Q: What does r2SCAN give for KBa2AgBr6 in R3?
A: The lowest optical phonon frequency at Γ (imaginary shown as negative) is 38.22 cm⁻¹, the mean high-frequency relative permittivity is 2.940, the mean long-wavelength refractive index is 1.715 and the extraordinary minus ordinary refractive index is -0.015.

Q: What does HSE06 give for monoclinic CdZn2SeTeS in Cm?
A: The lowest optical phonon frequency at Γ (imaginary shown as negative) is 33.54 cm⁻¹.

Task: estimate the PBEsol result for monoclinic ordered Al0.5Ga0.5PO4 in Cm.
Answer: lowest optical phonon frequency at Γ (imaginary shown as negative) -192.8 cm⁻¹, mean high-frequency relative permittivity 2.965 and mean long-wavelength refractive index 1.722

Q: What does PBEsol give for tetragonal YNbO4 in I41/a (+0.8% biaxial strain in the (001) plane)?
A: The lowest optical phonon frequency at Γ (imaginary shown as negative) is 106.6 cm⁻¹, the mean high-frequency relative permittivity is 4.846, the mean long-wavelength refractive index is 2.201 and the extraordinary minus ordinary refractive index is -0.074.

Task: estimate the MEAM (force field) result for Cu3Au-type PtCu3 (+2% uniaxial strain parallel to [110]).
Answer: lowest optical phonon frequency at Γ (imaginary shown as negative) 101.8 cm⁻¹

Task: estimate the PBEsol result for tetragonal ordered Mg0.25Cd0.25Zn0.5O in P-42m.
Answer: lowest optical phonon frequency at Γ (imaginary shown as negative) 100.6 cm⁻¹

Task: estimate the PET-OMAD-S (machine-learned potential) result for orthorhombic Sr4BiAs in Cmcm.
Answer: lowest optical phonon frequency at Γ (imaginary shown as negative) -54.25 cm⁻¹

Task: estimate the PBEsol result for rhombohedral Cd4Mg3Se2Te5 in R3m (same cell size and shape as Hg4Mg3Se2Te5).
Answer: lowest optical phonon frequency at Γ (imaginary shown as negative) 16.84 cm⁻¹

Q: What does PET-OMat-S (machine-learned potential) give for tetragonal LaYRu2Si2 in P4mm?
A: The lowest optical phonon frequency at Γ (imaginary shown as negative) is 99.82 cm⁻¹.

Task: estimate the MACE-MPA-0 (machine-learned potential) result for orthorhombic TaSi in Cmcm.
Answer: lowest optical phonon frequency at Γ (imaginary shown as negative) 97.96 cm⁻¹

Q: What does PET-OMat-S (machine-learned potential) give for trigonal KMgBiBr6 in P312?
A: The lowest optical phonon frequency at Γ (imaginary shown as negative) is 28.78 cm⁻¹.

Q: What does HSE12s give for tetragonal Y3Pt2Ga in P4/mmm?
A: The lowest optical phonon frequency at Γ (imaginary shown as negative) is 45.95 cm⁻¹.

Task: estimate the LDA result for tetragonal AgGa4AlTe8 in P-42m.
Answer: lowest optical phonon frequency at Γ (imaginary shown as negative) 34.48 cm⁻¹

Task: estimate the HSE06 result for trigonal ordered In0.25Al0.75Sb0.5P0.5 in P3m1 (uniaxial [1-100] strain of +1.5%, laterally clamped).
Answer: lowest optical phonon frequency at Γ (imaginary shown as negative) 43.44 cm⁻¹

Q: What does LDA give for rhombohedral CaMgAsCl in R-3m (remark: doubtful: it relaxed to a cell whose proportions differ from the given one's by over 8%)?
A: The lowest optical phonon frequency at Γ (imaginary shown as negative) is 87.44 cm⁻¹.

Task: estimate the HSE06 result for trigonal MoSiGe in P3212 (+0.75% isotropic strain within the (0001) plane).
Answer: lowest optical phonon frequency at Γ (imaginary shown as negative) 155.7 cm⁻¹

Task: estimate the HSE06 result for full-Heusler Co2FeAl (-1.2% uniaxial strain parallel to [001]).
Answer: lowest optical phonon frequency at Γ (imaginary shown as negative) 239.2 cm⁻¹

Task: estimate the PBEsol result for rhombohedral lithium niobite in R3m.
Answer: lowest optical phonon frequency at Γ (imaginary shown as negative) 197.6 cm⁻¹, mean high-frequency relative permittivity 8.441, directionally averaged lattice thermal conductivity κL at 300 K 24.07 W m⁻¹ K⁻¹, in-plane (⊥ c) lattice thermal conductivity at 300 K 32.22 W m⁻¹ K⁻¹, phonon thermal conductivity along the c-axis at 300 K 7.780 W m⁻¹ K⁻¹ and κl,avg (300 K, no isotope scattering) 24.35 W m⁻¹ K⁻¹

Q: What does SevenNet-0 (machine-learned potential) give for rhombohedral Pb3SnS4 in R-3m?
A: The lowest optical phonon frequency at Γ (imaginary shown as negative) is -58.53 cm⁻¹.

Task: estimate the optB88-vdW result for GePb2Te3 in P-3m1.
Answer: lowest optical phonon frequency at Γ (imaginary shown as negative) -49.33 cm⁻¹

Q: What does PET-OMat-S (machine-learned potential) give for Zn2STe in R3m (+5.4% shear strain between [0001] and [1-100])?
A: The lowest optical phonon frequency at Γ (imaginary shown as negative) is 34.73 cm⁻¹.

Task: estimate the r2SCAN result for orthorhombic CaLaNi in Cmcm.
Answer: lowest optical phonon frequency at Γ (imaginary shown as negative) 47.48 cm⁻¹

Q: What does Stillinger-Weber (force field) give for Cd5S3Se2 in I-4m2 (-1% uniaxial strain along [001])?
A: The lowest optical phonon frequency at Γ (imaginary shown as negative) is 62.43 cm⁻¹.

Task: estimate the SevenNet-0 (machine-learned potential) result for cubic MgPt2In in Fm-3m.
Answer: lowest optical phonon frequency at Γ (imaginary shown as negative) 55.74 cm⁻¹

Q: What does MACE-MPA-0+D3(BJ) (machine-learned potential) give for monoclinic BaLa2TiO6 in C2/m?
A: The lowest optical phonon frequency at Γ (imaginary shown as negative) is -81.02 cm⁻¹.

Task: estimate the PBEsol result for B5N4P in I-4.
Answer: lowest optical phonon frequency at Γ (imaginary shown as negative) 496.3 cm⁻¹, mean high-frequency relative permittivity 5.840, directionally averaged lattice thermal conductivity κL at 300 K 212.3 W m⁻¹ K⁻¹, in-plane (⊥ c) lattice thermal conductivity at 300 K 208.0 W m⁻¹ K⁻¹, phonon thermal conductivity along the c-axis at 300 K 220.9 W m⁻¹ K⁻¹ and κl,avg (300 K, no isotope scattering) 245.0 W m⁻¹ K⁻¹

Q: What does PET-OMat-S (machine-learned potential) give for tetragonal Mg3TaPd4 in P4/mmm?
A: The lowest optical phonon frequency at Γ (imaginary shown as negative) is 56.66 cm⁻¹.

Task: estimate the r2SCAN result for anti-Ruddlesden-Popper Ca4Sb2O.
Answer: lowest optical phonon frequency at Γ (imaginary shown as negative) 72.28 cm⁻¹

Q: What does r2SCAN give for Ga3Al2BAs6 in P3m1 (+1.6% biaxial strain in the (0001) plane, other dimensions held)?
A: The lowest optical phonon frequency at Γ (imaginary shown as negative) is 43.98 cm⁻¹.

Q: What does PBEsol give for hexagonal calcium nitride in P63/mmc?
A: The lowest optical phonon frequency at Γ (imaginary shown as negative) is 83.62 cm⁻¹.

Q: What does SevenNet-l3i5 (machine-learned potential) give for tetragonal SnCdSeTe in P4mm?
A: The lowest optical phonon frequency at Γ (imaginary shown as negative) is 32.30 cm⁻¹.

Task: estimate the PBEsol result for rhombohedral ordered Sc0.5Al0.5N in R-3m (at 2.5 GPa).
Answer: lowest optical phonon frequency at Γ (imaginary shown as negative) 223.1 cm⁻¹, directionally averaged lattice thermal conductivity κL at 300 K 30.60 W m⁻¹ K⁻¹, in-plane (⊥ c) lattice thermal conductivity at 300 K 30.78 W m⁻¹ K⁻¹, phonon thermal conductivity along the c-axis at 300 K 30.25 W m⁻¹ K⁻¹ and κl,avg (300 K, no isotope scattering) 30.61 W m⁻¹ K⁻¹